Calculated properties

According to optB86b-vdW, an ultrathin sheet of SnGeSe4 (P2/m, monoclinic) (3 layers thick) (remark: doubtful) has a N(E) within ~0.2 eV of EF of 0.124 states/eV per atom.